First-principles data

r2SCAN+rVV10 run on CaNiF6 (R-3), uniaxial [1-100] strain of +4.5% finished: energy relative to the unstrained cell = 1.789 meV/atom, uniaxial stress, positive in tension = 1.035 GPa
SCAN run on RbTaF6 (Fm-3m), +2% uniaxial strain along [111] finished: computed smallest direct gap = 7.205 eV